Simulation summary

Within r²SCAN, with a core hole, Sc26ZnN27 (No. 225) (element: Sc) is found to have an average Sc 2p3/2 binding energy (core-hole method) of 397.92 eV and a span of 2p3/2 XPS binding energies over all scandium sites of 0.15 eV.